{"compound": "hexagonal Sc3PtGa5", "space_group": "P-62m, hexagonal", "method": "DFT (LDA)", "enthalpy of formation [eV/atom]": -0.86}
{"compound": "Rb2KTlCl4", "space_group": "P2/m", "method": "DFT (PBEsol)", "enthalpy of formation [eV/atom]": -1.73}
{"compound": "tetragonal CaPtMnSi2", "space_group": "I-4m2, tetragonal", "method": "optPBE-vdW", "enthalpy of formation [eV/atom]": -0.66}
{"compound": "InSnSb", "space_group": "P63mc", "method": "DFT (PBEsol)", "enthalpy of formation [eV/atom]": -0.01}
{"compound": "GeTe2", "space_group": "P63mc", "method": "DFT (LDA)", "enthalpy of formation [eV/atom]": 0.02}
{"compound": "monoclinic LaAg3Al", "space_group": "Cm, monoclinic", "method": "r2SCAN+SOC", "remark": "doubtful: it relaxed to a cell whose proportions differ from the given one's by over 8%", "enthalpy of formation [eV/atom]": -0.25}
{"compound": "NiCo2GeSi2", "space_group": "P4mm", "method": "DFT (r2SCAN)", "enthalpy of formation [eV/atom]": -0.19}
{"compound": "trigonal TaNb3Ti2C3", "space_group": "P3m1, trigonal", "method": "hybrid DFT (HSE06)", "remark": "doubtful: it includes the strain energy of another functional's geometry", "enthalpy of formation [eV/atom]": -0.69}
{"compound": "tetragonal HfRu2B2", "space_group": "I4/mmm, tetragonal", "method": "MACE-MPA-0 (machine-learned potential)", "enthalpy of formation [eV/atom]": -0.47}
{"compound": "orthorhombic FrAgS", "space_group": "Cmcm, orthorhombic", "method": "r2SCAN+rVV10", "enthalpy of formation [eV/atom]": -0.80}
{"compound": "orthorhombic TlInZnSiTe4", "space_group": "I222, orthorhombic", "method": "DFT (PBEsol)", "enthalpy of formation [eV/atom]": -0.21}
{"compound": "monoclinic AgZnScSe3", "space_group": "Cm, monoclinic", "method": "MACE-MPA-0 (machine-learned potential)", "enthalpy of formation [eV/atom]": -0.87}
{"compound": "tetragonal PdPtSn4", "space_group": "P4/mmm, tetragonal", "method": "MACE-MPA-0 (machine-learned potential)", "enthalpy of formation [eV/atom]": -0.43}
{"compound": "hexagonal Zr3RuAl3Sn2", "space_group": "P-62m, hexagonal", "method": "MACE-MPA-0 (machine-learned potential)", "enthalpy of formation [eV/atom]": -0.49}
{"compound": "trigonal In2GaAl3Sb6", "space_group": "P31m, trigonal", "method": "DFT (PBEsol)", "enthalpy of formation [eV/atom]": -0.09}
{"compound": "LaNi2Sn", "space_group": "R-3m", "method": "MS-PBEl", "enthalpy of formation [eV/atom]": -0.49}
{"compound": "tetragonal IrCuAl2", "space_group": "P4/mmm, tetragonal", "method": "PET-OMAD-S (machine-learned potential)", "enthalpy of formation [eV/atom]": -0.57}
{"compound": "triclinic Zr3TiS8", "space_group": "P1, triclinic", "method": "DFT (r2SCAN)", "enthalpy of formation [eV/atom]": -1.66}
{"compound": "LiBTiO4", "space_group": "I-4", "method": "DFT (PBEsol)", "enthalpy of formation [eV/atom]": -2.70}
{"compound": "orthorhombic ZrRuGa", "space_group": "Imma, orthorhombic", "method": "r2SCAN-L", "remark": "doubtful: it includes the strain energy of another functional's geometry", "enthalpy of formation [eV/atom]": -0.52}
{"compound": "tetragonal Ag2MnGeS4", "space_group": "I-4, tetragonal", "method": "PET-OMat-S (machine-learned potential)", "enthalpy of formation [eV/atom]": -0.36}
{"compound": "cubic TaNbW2", "space_group": "Fm-3m, cubic", "method": "hybrid DFT (HSE06)", "enthalpy of formation [eV/atom]": -0.07}
{"compound": "rhombohedral BaRuAs2", "space_group": "R-3m, rhombohedral", "method": "DFT (r2SCAN)", "enthalpy of formation [eV/atom]": -0.65}
{"compound": "GaInF4", "space_group": "C2/c", "method": "hybrid DFT (HSE06)", "enthalpy of formation [eV/atom]": -2.44}